Computed values

crystal, case, theory, outward z-displacement of Ru at time 127.15 fs [Å], outward z-displacement of Ru at time 163.15 fs [Å]
O-modified Ru(0001) (4.0 O nm⁻² added to the bare surface), "recoil ejection of Ru from the surface, outward normal kick of 9.804 eV, Ru site with 9 Ru-Ru and 1 Ru-O bonds to the surface, 1.13 Å down from the uppermost atom, 0.76 nm² surface cell at 0 K, one trajectory", r2SCAN molecular dynamics, 3.53, 4.04